Computed values

compound  symmetry  functional  remark  net magnetic moment μ [μB/atom]
CaAu  Cmcm  r²SCAN  -  0.00
Na2OsO5  P21/c  r²SCAN  -  0.00
Ba3CoN3  P63/m  r²SCAN  -  0.00
Co2Ge  Pnma  r²SCAN  the magnetic order is undecided  0.57
Ba7YCu16O16  I-42m  r²SCANh  -  0.00
Dy13Tl2  P-1  r²SCAN  4f moments left out; the magnetic order is undecided  0.00
CaB2C6  Cmmm  r²SCAN+rVV10  -  0.00
NiTa2O6 (nickel tantalate)  P-1  r²SCAN+U  the magnetic order is undecided  0.22
RbLuZnSe3  Cmcm  r²SCAN+rVV10  -  0.00
MoCo2  Cmcm  r²SCAN  -  0.00
Ti2Ge  P-62m  r²SCAN  -  0.00
RhIr3  P-6m2  r²SCAN  -  0.00